Q: What does r2SCAN on r2SCAN+rVV10 geometries give for an Al atom (in C6H19AlN3; bonded to 3 N, and to O of the surface) of reacted Al(NMe2)3 (turned into C6H19AlN3 (with H from the slab, on Hf and O)) on amorphous HfO2 with 6.7 OH per nm² (coverage 0.84 per nm²) (remark: one small patch, and a learned potential made the glass; other products may be lower)?
A: The ground-state Bader charge of Al is 2.42 e, the QTAIM charge of Al in the presence of the core hole, including the hole's charge is 2.79 e and the core-hole-induced increase in the adsorbate's Bader electron count (overestimates CT) is 0.19.

Task: estimate the HSE06 ΔSCF on r2SCAN+rVV10 geometries result for a C atom (in C4H10Al; bonded to 2 H, C and Al; C-C 1.54 Å, C-Al 1.97 Å) of reacted AlEt3 (split into C4H10Al (on O) and C2H5 (on Zn)) on (0001) face of wurtzite-structure ZnO after hydroxylation, carrying 5.6 OH bridges per nm² (at a coverage of 0.92/nm²) (remark: its lab check passed, but had no case like this; the slab has an unscreened polarization field; the slab's own field lowers the top's lines by roughly 0.2 eV against the substrate's; other products may be lower).
Answer: C 1s core ionization energy (relative to the vacuum level of the surface with no adsorbate, calibrated using one experimental peak) 286.69 eV

Task: estimate the PBEsol on r2SCAN+rVV10 geometries result for a tetragonal P4mm PbTiO$_3$(001) ferroelectric capacitor with Pt(001) electrodes under short-circuit boundary conditions (17 cation planes thick, ending in TiO2, fcc Pt strained to fit the film, abrupt single-domain model, with Al in place of all the outermost cations at its top interface, polarized toward the top interface, reached by spontaneous reversal from the opposite polarity) (remark: not checked against measurements; carriers spilled into the film in r2SCAN+rVV10, so barriers and fields reflect a pinned band edge, not the interface).
Answer: shift of the top interface's electron barrier from the stoichiometric interface's (with the stoichiometric capacitor polarized the opposite way) -0.77 eV

Task: estimate the harmonic transition-state theory on RPBE//rev-vdW-DF2 result for cleavage of SiCl$_4$* into SiCl$_3$* + Cl* on a tetragonal MoSi$_2$(112) slab terminated by Si and pre-covered by 8.1 CO per nm² (in-plane cell area 1.24 nm²) (remark: the layer has a lower arrangement that the search missed; the surface itself rearranges; counts from the reactant's rearranged layer; the top may be too high, as its layer is in a higher form than the reactant's; may include a further rebuilding of the surface; may be too fast, as any rise to the separated fragments isn't counted).
Answer: log10 of the reactive sticking coefficient at 300 °C, neglecting site blocking by the layer -19.9

Task: estimate the ωB97X-D3(BJ) result for the gas-phase reaction of RhCl3 with Cl2 giving the oxidative-addition product RhCl5 (remark: a ground state's spin is unsure; spin-contaminated).
Answer: singlet TS entropy relative to isolated reactants (T = 298 K, p = 1 bar) -134.7 J/(mol K) and zero-point vibrational energy contribution to the enthalpy of activation from separated reactants along the singlet path 0.8 kJ mol⁻¹

Q: What does HSE06 on r2SCAN geometries give for a Ga atom (bonded to 4 O at 1.86 to 1.94 Å) in a-InGaZnO (In:Ga:Zn = 1:3:2) (quenched sample no. 6, free of defects) (remark: such values missed their lab check; a learned potential made the glass)?
A: The quadrupole interaction constant C_Q of the ⁷¹Ga nucleus is 26.3 MHz.

Q: What does HSE06-D3(BJ)//r2SCAN+rVV10 give for the etch step (*NH)(*O)2SiF + HF(g) + NH3(g) → (*O)2SiF2···*NH2 + NH3(g) (HF adding across the Si-N back bond, with NH3 as the proton's relay; NH in place of one of the site's O neighbours) on α-cristobalite SiO2(101) with 4.9 single silanols per nm² (1.63 nm² cell) (remark: not checked against measurements)?
A: The E$_{rxn}$, isolated reactants to isolated products is -0.45 eV, the reaction energy to the adsorbed products, referenced to the separated reactants, excluding desorption is -1.06 eV and the energy change on desorption of the gaseous product is 0.61 eV.

Task: estimate the DD-RSH-CAM result for Fe replacing Y in C-type O$_3$Y$_2$ (site 8a, first coordination shell 6 × O, average site–O distance 2.28 Å).
Answer: shortest Fe–O separation, defect charge -1 2.25 Å, Δr(Fe) from the lattice site, q = -1 0.04 Å, shortest Fe–O separation, defect charge -2 1.99 Å and Δr(Fe) from the lattice site, q = -2 0.90 Å

Task: estimate the r2SCAN+rVV10 on r2SCAN geometries result for an In atom dissolved interstitially in amorphous CaMgSi$_2$O$_6$ (defect charge +1, E$_F$ at mid-gap, mean over cells (lowest-energy site in each)) (remark: not checked against measurements; a learned potential made the glass).
Answer: solution energy with bulk indium as the reference state 0.59 eV and solution energy relative to an isolated In atom -2.05 eV

Task: estimate the HSE06 hybrid DFT result for a defect pair of Ge replacing Zr and Ta replacing Zr in monoclinic O$_2$Zr (P2$_1$/c) (charge 0, spin 1/2, about C1 symmetry, nucleus: Zr with 7 O at 2.05 to 2.28 Å, 3.65 Å from the atom with the most spin) (remark: this charge is never the stable one).
Answer: Voronoi spin population of the atom 0.011 electrons, s-orbital spin population in the atom's PAW sphere 0.002 electrons, spin-up minus spin-down p occupation in the atom's PAW sphere 0.001 electrons and d contribution to the site's PAW-sphere spin magnetisation 0.009 electrons

Task: estimate the TASK on r2SCAN geometries result for heavily doped ZnSe (F-43m) with 3.12% substitution of Zn by Li ([Li] = 6.9×10²⁰ cm⁻³) (without spin-orbit coupling, periodic arrangement of neutral dopant atoms, undoped bulk r2SCAN cell dimensions) (remark: not checked against measurements).
Answer: depth of the Fermi level below the VBM (pristine host, same hole density, compensating jellium) 0.145 eV

Task: estimate the rev-vdW-DF2 result for SiHI$_2$ on PtSi(011) (axes b < a < c), Si termination, precovered with 6.3 I per nm² (in-plane cell area 1.58 nm²).
Answer: shortest silicon-silicon bond from adsorbate to surface 2.40 Å, maximum I–Si bond distance in the adsorbate 2.48 Å and adsorbate Si–H bond length 1.49 Å